We ran PBE on Cd5S4Se (C2/m) (remark: doubtful) and found that its density of states within about 0.2 eV of the Fermi level is 0.057 states/eV per atom.